Simulation summary

When SnTe (P63/mmc) (started as NiAs type) is calculated with DFT (r2SCAN), the density of states within about 0.2 eV of the Fermi level is 0.148 states/eV per atom, the shear modulus (Hill average) is 20.68 GPa, the Young's modulus (Hill average) is 52.96 GPa, the energy relative to the rocksalt structure is 62.58 meV/atom, the Poisson's ratio (Hill average) is 0.281 and the longitudinal speed of sound in a polycrystal is 3.306 km/s. When SnTe (Fm-3m) is measured, the shear modulus is 19.7 GPa (ultrasonic pulse echo), the Young's modulus is 51.2 GPa (ultrasonic pulse echo), the Poisson's ratio is 0.3 (ultrasonic pulse echo) and the longitudinal speed of sound is 3.005 km/s.